Calculated properties

Ca2SeI2 in P-3m1, #164; HSE06; theoretical lowest direct bandgap 4.52 eV
SnGe4Te5 in Cm, #8; r2SCAN+rVV10; ΔHf -0.1 eV atom⁻¹
CoMnO3(OH) in P21, #4; r2SCAN+U; bulk modulus B 204 GPa
CaB2O4 in I-4, #82; HSE06; net spin moment 0.0 μB per atom
CsMg(N3)3 in R-3m, #166; r2SCAN; ΔHf 0.0 eV atom⁻¹
YHfNbO6 in P-1; HSE06; theoretical lowest direct bandgap 5.19 eV
P2BrCl7 in P21; r2SCAN+D4; volume 28 A^3/atom
LuC in Fm-3m, #225; r2SCAN; bulk modulus B 144 GPa
YbOsIrB2 in C2/c, #15; r2SCAN; shear modulus G 57 GPa; elastic modulus 156 GPa
SrGeOsO6 in P312, #149; r2SCAN; volume 13 A^3/atom
YNiGa2 in Cmcm, #63; PBE; net spin moment 0.0 μB per atom
Na2TiCl4 in Pbam, #55; r2SCAN+U; net spin moment 0.0 μB per atom
CeNiC2 in Amm2, #38; r2SCAN; ρ 7.02 g/cm^3; formation energy ΔEcp relative to the most competing phases -47 meV atom⁻¹; cohesive energy Ec 6.30 eV atom⁻¹
NbS4 in P-1, #2; HSEsol; theoretical lowest direct bandgap 1.60 eV; ρ 2.94 g/cm^3; formation energy ΔEcp relative to the most competing phases 24 meV atom⁻¹ [measured: NbS4 (amorphous): density 3.38 g/cm³ (mechanochemically prepared powder, gas pycnometry)]
Li4AgI5 in R3m, #160; r2SCAN+rVV10; volume 28 A^3/atom
CrMoI6 in R3; r2SCAN+rVV10; largest atom-resolved magnetic moment 3.13 Bohr magnetons; spontaneous magnetization 0.25 T; energy of the lowest non-ferromagnetic order relative to the ferromagnetic state 3 meV per magnetic atom